First-principles data

r2SCAN meta-GGA gives As1 Bi2 N1 (space group P4/mmm, tetragonal) a ΔH_f of 0.74 eV atom⁻¹. r2SCAN meta-GGA gives As1 Au3 Te4 (space group I4̄2m, tetragonal) a ΔH_f of 0.03 eV atom⁻¹. r²SCAN+SOC predicts that Sr4Ir2Pt2C3N (space group Fmmm) has a ΔH_f of -0.44 eV atom⁻¹. r2SCAN meta-GGA gives Ag1 Al1 Se4 Si1 (space group I4̄, tetragonal) a ΔH_f of -0.64 eV atom⁻¹. MACE-MPA-0 (machine-learned potential) predicts that Ca1 Ge1 S2 (space group Pm, monoclinic) has a ΔH_f of -1.18 eV atom⁻¹. r²SCAN+D3(BJ) gives I6 Mg2 Zn1 (space group C2/m, monoclinic) a ΔH_f of -1.25 eV atom⁻¹. MACE-MPA-0 (machine-learned potential) gives In1 Li1 O2 (space group I4̄2d, tetragonal) a ΔH_f of -1.81 eV atom⁻¹. r2SCAN meta-GGA predicts that SnSi3Ge3C (space group Cm) has a ΔH_f of 0.29 eV atom⁻¹. optB88-vdW gives Cu1 Pd2 Ta1 (space group I4/mmm, tetragonal) a ΔH_f of -0.30 eV atom⁻¹. HSE06 hybrid DFT gives MoCu3 (space group P4/mmm) (remark: doubtful: it includes the strain energy of another functional's geometry) a ΔH_f of 0.19 eV atom⁻¹. MACE-MPA-0 (machine-learned potential) gives Cd3 Hg1 S3 Se1 (space group Amm2, orthorhombic) a ΔH_f of -0.51 eV atom⁻¹. SevenNet-0 (machine-learned potential) gives Cu2 Pd1 (space group P3̄m1, trigonal) a ΔH_f of -0.04 eV atom⁻¹. PBEsol+D3(BJ) gives Ba2 Ge1 Se4 (space group Ama2, orthorhombic) a ΔH_f of -1.35 eV atom⁻¹. PET-OMat-S (machine-learned potential) predicts that Au3 Ca1 Ge1 Sn1 (space group P6̄m2, hexagonal) has a ΔH_f of -0.27 eV atom⁻¹. SevenNet-l3i5 (machine-learned potential) predicts that ZrMn4Cu (space group F-43m) has a ΔH_f of 0.00 eV atom⁻¹. r2SCAN meta-GGA gives Co2 P2 Zr1 (space group P3̄m1, trigonal) a ΔH_f of -0.93 eV atom⁻¹. rev-vdW-DF2 gives AuIn2SbTe2 (space group I-4m2) a ΔH_f of -0.16 eV atom⁻¹. DFT-LDA gives Be2 Ge1 P4 Pb1 (space group I4̄, tetragonal) (remark: doubtful: it includes the strain energy of another functional's geometry) a ΔH_f of -0.15 eV atom⁻¹. WC predicts that Cr1 Na2 Te4 Ti1 (space group P2/m, monoclinic) (remark: doubtful: it includes the strain energy of another functional's geometry) has a ΔH_f of -0.64 eV atom⁻¹. r²SCAN+D3(BJ) predicts that Pt4NbW3 (space group I4/mmm) has a ΔH_f of -0.32 eV atom⁻¹. HSE06 hybrid DFT predicts that Ge3 La2 S6 (space group R3m, rhombohedral) (remark: doubtful: it includes the strain energy of another functional's geometry) has a ΔH_f of -0.96 eV atom⁻¹. TM predicts that Cu1 Hf1 Rh1 Si2 (space group I4̄m2, tetragonal) has a ΔH_f of -0.76 eV atom⁻¹. DFT (PBEsol) predicts that Eu1 I1 O4 Y2 (space group P4/mmm, tetragonal) has a ΔH_f of -3.07 eV atom⁻¹. DFT (PBEsol) predicts that In4 N2 S2 Se1 (space group C2/m, monoclinic) has a ΔH_f of -0.15 eV atom⁻¹. DFT-LDA predicts that ordered Sn₁.₅Ge₁.₅Pb (space group R3m, rhombohedral) has a ΔH_f of 0.12 eV atom⁻¹. HSE06 hybrid DFT gives SnSTe (space group P63mc) (remark: doubtful: it includes the strain energy of another functional's geometry) a ΔH_f of -0.12 eV atom⁻¹. PET-MAD-S 1.6 (machine-learned potential) predicts that Ba1 Cu2 S3 Se1 Si1 (space group P1, triclinic) has a ΔH_f of -1.05 eV atom⁻¹. r2SCAN meta-GGA predicts that Ge2 Hf1 Nb2 Zr1 (space group I4mm, tetragonal) has a ΔH_f of -0.74 eV atom⁻¹. SevenNet-0 (machine-learned potential) gives ordered K₁.₅Na₀.₅Te (space group P4̄m2, tetragonal) a ΔH_f of -1.02 eV atom⁻¹. PET-MAD-S 1.6+D3(BJ) (machine-learned potential) predicts that Cs3K2AgSb2 (space group R-3m) has a ΔH_f of -0.56 eV atom⁻¹. r2SCAN meta-GGA gives Ag2CdGeSe2Te2 (space group Fmm2) a ΔH_f of -0.27 eV atom⁻¹. MS0 predicts that As1 Br4 Fr2 I1 (space group I4mm, tetragonal) has a ΔH_f of -1.25 eV atom⁻¹.